Calculated properties

Al₉Rh₂Ca (space group I4₁/amd, tetragonal)
functional: r²SCAN
calculated VBM–CBM gap: 0.00 eV

CaAuIn3 (space group P21/m)
functional: r²SCAN
density of states at the Fermi level: 0.33 per eV per atom

Zn₂NiSr₂ (space group C2/m, monoclinic)
functional: r²SCAN
Re(ε) at 633 nm: -7.1
ε2 at 633 nm: 14

Cr2CoIr (space group I4/mmm)
functional: r²SCAN
remark: With all its spins parallel, the crystal lies 191 meV per spin above this order in r2SCAN, which is far less than in the model. So its spins don't follow the model, and none of these values can be relied on
mean Cr spin moment together with the spin it induces in its surroundings: 2.65 μB
mean Co spin moment together with the spin it induces in its surroundings: 1.58 μB

Y3Mg2Au3Zn (space group Amm2)
functional: r²SCAN
Re(ε) at 633 nm: -4.2
ε2 at 633 nm: 21

VTlRbI₆ (space group P312, trigonal)
functional: r2SCAN+U+rVV10
average partial charge on rubidium by Bader partitioning: 0.83 e
average partial charge on thallium by Bader partitioning: 0.83 e
average partial charge on vanadium by Bader partitioning: 1.28 e
average partial charge on iodine by Bader partitioning: -0.49 e

YbPo (space group Fm3̄m, cubic)
functional: r2SCAN+rVV10
Pugh ratio (K/G): 1.43
longitudinal sound velocity: 2.81 km/s
transverse sound velocity: 1.69 km/s
average sound speed v_avg: 1.87 km/s
Debye temperature: 173 K
κ_min: 0.34 W/(m·K)

Ti4IrPd3 (space group P4/mmm)
functional: r²SCAN
fractional change in magnetic moment per fractional change in volume: 0.96
bulk modulus under hydrostatic loading: 179 GPa